Computed values

At the DFT (LDA) level, Ni8BC3 (P422) (remark: doubtful: it includes the strain energy of another functional's geometry) shows a formation energy of 0.22 eV/atom. According to hybrid DFT (HSE06), Nb5V2CN6 (P3m1) (remark: doubtful: it includes the strain energy of another functional's geometry) has a formation energy of -1.13 eV/atom. According to DFT (r2SCAN), intermetallic TaV3Pt4 (Fmm2) has a formation energy of -0.62 eV/atom. According to DFT-PBEsol, wurtzite AlP (P6_3mc) has a formation energy of -0.57 eV/atom. Measurements on AlP (F-43m) find a formation enthalpy of -39.3 kcal/mol, or -0.852 eV/atom (298 K). According to PET-OMat-S+D3(BJ) (machine-learned potential), the magnesium cadmium mercury telluride MgCdHg2Te4 (R3m) has a formation energy of -0.33 eV/atom. At the DFT (r2SCAN) level, the lithium terbium selenide LiTbSe2 (R-3m) (remark: doubtful: it includes the strain energy of another functional's geometry) shows a formation energy of -1.99 eV/atom. According to DFT (r2SCAN), Na3ScF6 (P21/c) has a formation energy of -3.52 eV/atom. At the DFT (r2SCAN) level, the lead titanium oxide PbTi3O7 (P2_1/m) shows a formation energy of -3.02 eV/atom.